Computed values

F-decorated V_O near the interface between the (100) face of orthorhombic Hf0.5Zr0.5O2 and amorphous SiO2, 5.9 Å into the orthorhombic Hf0.5Zr0.5O2 from interface 1 by r²SCAN (remark: one site in one model; the same calculation in HSE06 missed its lab check) => transition level above valence band of orthorhombic Hf0.5Zr0.5O2 (+1/0) 4.33 eV
monoclinic ZrO2 (No. 14), Pt at the Zr position (Pt_Zr), net spin 0 μB at charge -2 and 1 μB at charge -3 by DD-r2SCAN (remark: one charge is never the lowest (negative U); the host also self-traps holes; such values missed their lab check) => vertical emission energy if radiative (hole capture at charge -3) 3.72 eV
adsorbate-free Rh(111), band of the in-plane vibration of H bonded to three Rh (mixed with the up-and-down vibration of H bonded to three Rh; the higher in wavenumber of 2 such; one mode per cell) at the reacting site after the step SiH2Cl* → SiH2* + Cl* (earlier: SiH2Cl2 dissociates at its bond to Cl), 1.0 nm² cell by r2SCAN+rVV10 (remark: such values missed their lab check in r2SCAN+rVV10; the product may have lower forms) => harmonic wavenumber 719 cm-1, harmonic wavenumber with D in place of H 509 cm-1
amorphous In-Ga-O with In:Ga = 1:2, O atom (neighbours Ga at 1.84 Å (which has 4 O), In at 2.10 Å (6 O), In at 2.16 Å (5 O); 2.51 Å from the defect) at interstitial H (charge -1; as H on metal; nearest metals In at 1.8 Å, In at 1.9 Å, Ga at 2.6 Å, Ga at 3.0 Å and Ga at 3.1 Å) by r²SCAN (remark: such values missed their lab check; a learned potential made the glass; usually not the lowest form at this charge; includes a lasting rearrangement of the glass) => quadrupole coupling C_Q of ¹⁷O 5.12 MHz, field-gradient asymmetry η 0.48
the gas-phase ligand exchange Ti(CH3)2Cp2 + BH3 → TiH(CH3)Cp2 + BH2CH3 by ωB97X-D3(BJ) => Ti-C distance (reacting bond in the first reactant) 2.14 Å, Ti-C Mayer bond order (reacting bond in the first reactant) 1.11, Hirshfeld charge on the Ti in the first reactant 0.34 e, B-H distance (reacting bond in the second reactant) 1.20 Å, B-H Mayer bond order (reacting bond in the second reactant) 0.98, Hirshfeld charge on the B in the second reactant 0.18 e
amorphous In-Zn-O with In:Zn = 2:1, In atom (bonded to 6 O; to 5 O without the defect; 2.83 Å from the defect) at an O vacancy holding one H (charge +1; as H on metal; the missing O was bonded to 4 In; nearest metals In at 1.9 Å, In at 2.4 Å, In at 2.4 Å, In at 2.8 Å and Zn at 3.5 Å) by HSE06 on r2SCAN geometries (remark: such values missed their lab check, which had only other elements; a learned potential made the glass) => quadrupole coupling C_Q of ¹¹⁵In 393 MHz
SiO2 on (111) silicon, Si atom (bonded to 1 H at 1.70 Å and 4 Si at 2.33 to 2.53 Å; bonded to the added H; 7.9 Å into the Si from the interface) at interstitial H (charge -1; 8.5 Å into the Si from the interface) in a stack by HSE06 ΔSCF (remark: atoms' shifts narrowly missed their lab check; one small model of the interface; the frozen core made Si's shifts 12% too large in test molecules) => core-level Si 2p binding-energy shift (relative to the mean line inside the Si without the defect) -0.52 eV
ordered Hf0.5Zr0.5O2 (No. 7), La–C complex (La_Zr–C_O), an ordered alloy, in its lowest form at each charge by HSE06 (remark: the supercell may bias an open shell's anisotropy; its two charges lie on unlike sites or axes; a charge isn't stable at this strain; not checked against measurements) => transition level above the valence band top at +2% biaxial strain in the (001) plane (+1/0) 3.550 eV, transition level above the valence band top at +1% strain under uniaxial stress along [100] (+1/0) 3.352 eV
amorphous Ga-Zn oxide (Ga:Zn = 1:2), Zn atom (bonded to 4 O; 3.92 Å from the defect) at an O vacancy with one H 2.6 Å away (charge -1; as H on metal; the missing O was bonded to 4 Zn; the metals nearest to the vacant site are Zn at 1.5 Å, Zn at 1.6 Å, Zn at 1.8 Å, Zn at 2.1 Å and Zn at 3.5 Å) by LAK on r2SCAN geometries (remark: such values missed their lab check; a learned potential made the glass; metals trap two of the electrons, and in HSE06 such forms are almost never as stable as charge +1) => quadrupole coupling C_Q of ⁶⁷Zn 36.7 MHz
amorphous Ga-Zn oxide (Ga:Zn = 1:1), Ga atom (bonded to 5 O; 3.97 Å from the defect) at an O vacancy holding two H (charge 0; as two H on metals; the missing O was bonded to 1 Ga and 2 Zn; nearest metals Ga at 1.8 Å, Zn at 2.0 Å, Zn at 2.1 Å, Zn at 2.8 Å and Zn at 3.7 Å) by HSE06 on r2SCAN geometries (remark: such values missed their lab check; a learned potential made the glass) => quadrupole coupling C_Q of ⁷¹Ga -28.0 MHz
a-InGaZnO (In:Ga:Zn = 1:1:4), Zn atom (neighbours O at 1.98, 1.98 and 1.99 Å; H at 1.59 Å; nearest metal Zn at 2.95 Å; 1.59 Å from the defect) at an O vacancy holding one H (charge -1; as H on metal; the missing O was bonded to 1 Ga and 2 Zn; nearest metals Zn at 1.4 Å, Ga at 1.8 Å, Zn at 2.0 Å, Zn at 3.4 Å and In at 3.6 Å) by HSE06 ΔSCF on r2SCAN geometries (remark: not checked against measurements; a learned potential made the glass; it may ionize in a larger cell; metals trap two of the electrons, and in HSE06 such forms are almost never as stable as charge +1; without the cell's charged background, about 0.2 eV higher per unit of positive charge) => core-level Zn 2p binding-energy shift (relative to its element's mean in the defect-free film) -0.57 eV
pre-reactive complex for gas-phase ligand exchange between TaH2(CH3)Cl2 and AlH3 to form TaH3Cl2 and AlH2(CH3), singlet by ωB97X-D3(BJ) => Al-C distance (bond that the reaction forms) 3.20 Å, Al-C Mayer bond order (bond that the reaction forms) 0.02